Simulation summary

An O atom (bonded to 2 Ga and 1 Zn at 1.86 to 2.05 Å) in amorphous InGaZnO4 (defect-free, quenched sample 1) was studied in LAK on r2SCAN geometries (remark: such values missed their lab check; a learned potential made the glass), where its ¹⁷O quadrupolar coupling constant C_Q equals 4.94 MHz.